Computed values

Q: What does r2SCAN give for the (10-11) surface of MnTa4S8 (space group P63/mmc) (ending in half a plane of S over 2 S and 4 Ta)?
A: The work function is 4.97 eV.